Simulation summary

Diffusion of the S_O-Va_O complex in Ga₂O₃ (No. 12) (β-phase, net charge 0) was studied in DFT-HSE06, where its migration energy barrier along the [0 1 0] direction equals 3.55 eV and its energy at the top of the highest solute-atom jump equals 3.32 eV.
Within RPA+ on r2SCAN's orbitals, In migration by the interstitial mechanism in HfO2 (polar orthorhombic, charge +1) (remark: this method missed its lab check) is found to have a diffusion barrier along [0 0 1] of 1.39 eV.